{"compound": "cubic AgAuCd₂", "space_group": "Fm-3m, cubic", "method": "r2SCAN", "total magnetic moment per atom [μB per atom]": 0.00}
{"compound": "BiZn2VO6", "space_group": "P-1", "method": "r2SCAN", "total magnetic moment per atom [μB per atom]": 0.00}